First-principles data

According to RPBE on r2SCAN+rVV10 geometries, one Cs atom on free-standing monolayer 1T-HfSe2 with one Se vacancy in the upper face (remark: not checked against measurements; may not be converged) has an energy barrier for penetration through the sheet from above, measured from the landing site of 5.70 eV and an energy barrier for penetration through the sheet from below, measured from the landing site of 5.71 eV.
At the RPBE on r2SCAN+rVV10 geometries level, one Sr atom on free-standing monolayer 1T-PtSe2 with two Se vacancies, one in each face and as close as they can be (remark: not checked against measurements; leaving the opening costs more) shows an energy barrier for passing through the monolayer from the landing site of 1.67 eV.